First-principles data

* AuAsTe [C2/m]: PBEsol mean atomic volume 24.4 Å^3/atom